First-principles data

crystal, symmetry, method, "energy of mixing ΔE_mix (reference states: BN and BP, both in space group F-43m) [meV per atom]"
B2PN, P-4m2, DFT-r2SCAN, 564.0